Calculated properties

gas-phase reaction Al(Me-amd)(C2H5)2 → Al(C2H5)2 + Me-amd, Me-amd: N,N'-dimethylacetamidinate | a collision-limit estimate on CCSD(T)//PBE0-D3(BJ) with Lindemann falloff (remark: not checked against measurements; the program warned about an electronic state) | log10 of an upper bound on the rate constant in s⁻¹ (300 °C, in 100 Pa of N2): -25.2
gas-phase reaction CuO → Cu + O | a collision-limit estimate on CCSD(T)//PBE0-D3(BJ) with Lindemann falloff (remark: not checked against measurements; a large T1 diagnostic; the program warned about an electronic state) | log10 of an upper bound on the rate constant in s⁻¹ (300 °C, in 100 Pa of N2): -17.8